Computed values

Task: estimate the RPA@r2SCAN result for rhombohedral HfPbS3 [R3m, rhombohedral].
Answer: formation energy -1.25 eV per atom

Q: What does HSE03 give for Ca4Cu8SiGeAs6 [I-42m]?
A: The average volume per atom is 17.6 Å³/atom.

Task: estimate the PET-OMat-S (machine-learned potential) result for rhombohedral Co2NiSi2 [R3m, rhombohedral].
Answer: frequency of the lowest Γ-point optical mode (negative values denote imaginary frequencies) 168.2 cm⁻¹

Task: estimate the HSE06 hybrid DFT result for tetragonal CuNOTh [P4/nmm, tetragonal] (remark: doubtful: it includes the strain energy of another functional's geometry).
Answer: formation energy -1.65 eV per atom

Q: What does DFT (PBEsol) give for BaScRhO6 [P-31c]?
A: The average volume per atom is 15.3 Å³/atom.

Task: estimate the HSE06+D3(BJ) result for triclinic C7H10NO5P [P-1, triclinic].
Answer: frequency of the lowest Γ-point optical mode (negative values denote imaginary frequencies) 36.90 cm⁻¹

Q: What does rev-vdW-DF2 give for P4Se3 [R-3m] (remark: doubtful: it relaxed to a cell whose proportions differ from the given one's by over 8%)?
A: The theoretical band-gap energy is 0.00 eV.

Task: estimate the HSE06 hybrid DFT result for rhombohedral CdPb2S5Sn2 [R-3m, rhombohedral].
Answer: lattice parameter a 4.112 angstrom, c 50.10 angstrom, density 6.277 g/cm³ and mean NN distance 2.884 angstrom